Simulation summary

Task: estimate the DFT (r2SCAN) result for InAlSn2 (P4/mmm, no. 123).
Answer: lattice constant a 3.412 Å, unit-cell parameter c 8.489 Å, calculated density 6.372 g/cm³ and mean nearest-neighbor separation 3.130 Å

Task: estimate the DFT (r2SCAN) result for SrRhGa (P4/nmm, no. 129) (biaxially strained by -0.75% in the (001) plane) (remark: without LO-TO splitting).
Answer: maximum zone-center phonon frequency (no LO-TO splitting) 234 cm-1

Q: What does DFT (PBEsol) give for SrPb2S3 (P-3m1) (remark: doubtful)?
A: The low-frequency dielectric constant is 44.1.

Q: What does hybrid DFT (HSE06) give for Ir3Zn (Cmmm)?
A: The bulk modulus B0 is 307 GPa.

Task: estimate the SevenNet-l3i5 (machine-learned potential) result for Ca3YSc2Pt6 (C2).
Answer: bulk modulus B0 93 GPa

Task: estimate the DSH result for B3N2P (I-4m2, no. 119).
Answer: computed lowest direct band-gap energy E_dir 2.737 eV

Q: What does DFT-LDA give for Au3VTe4 (P-43m) (on the lattice of Ag3VTe4) (remark: without LO-TO splitting)?
A: The maximum zone-center phonon frequency (no LO-TO splitting) is 244 cm-1.

Q: What does DFT (r2SCAN) give for B4PBiSb2 (R3m, no. 160) (remark: without LO-TO splitting)?
A: The maximum zone-center phonon frequency (no LO-TO splitting) is 736 cm-1.

Task: estimate the DFT (r2SCAN) result for CsLiSe (P4/nmm, no. 129).
Answer: largest normal-mode wavenumber at the simulation cell's Brillouin-zone center 347.5 cm-1

Task: estimate the hybrid DFT (HSE06) result for MnNi (P4/mmm, no. 123) (using the MnCu cell parameters).
Answer: computed E_gap 0.00 eV
In the lab, unstrained MnNi (L1_0, P4/mmm) shows a band gap of 0 eV (a metal, no gap).

Task: estimate the hybrid DFT (HSE06) result for Mg2Co3Ga (R-3m, no. 166) (biaxially strained by +1% in the (0001) plane).
Answer: net spin moment 0.98 μB/atom

Q: What does DFT (r2SCAN) give for Ba2LuAgO4 (P4/mmm) (remark: doubtful: two programs disagree under PBEsol)?
A: The lowest zone-center optical phonon frequency (negative if imaginary) is 42.54 cm-1.

Q: What does SevenNet-l3i5 (machine-learned potential) give for In2Y6Ga3Si (I4mm)?
A: The GH is 19.59 GPa, the E_VRH is 53.40 GPa, the second-order elastic constant C11 is 86.42 GPa, the second-order elastic constant C12 is 40.41 GPa, the second-order elastic constant C13 is 64.05 GPa and the second-order elastic constant C33 is 90.14 GPa.

Task: estimate the OFR2 result for CdYAl (P63/mmc, no. 194).
Answer: V/N 22.2 Å^3/atom

Q: What does DFT (PBEsol) give for NaLuRuH6 (F-43m, no. 216) (+2.25% [110]/[001] shear strain)?
A: The computed lowest direct band-gap energy E_dir is 2.562 eV.

Task: estimate the DFT (r2SCAN) result for FrCdCl3 (P63/mmc, no. 194).
Answer: lattice constant a 7.487 Å, unit-cell parameter c 6.508 Å, calculated density 4.644 g/cm³ and mean nearest-neighbor separation 2.864 Å